Q: What does SCAN+rVV10 give for monoclinic Sr2Cu2ZrSe5 (No. 12) (remark: doubtful: it includes the strain energy of another functional's geometry)?
A: The ΔHf is -1.44 eV/atom.

Q: What does HSE06 give for tetragonal K2NaHfOF5 (No. 107)?
A: The ΔHf is -3.28 eV/atom.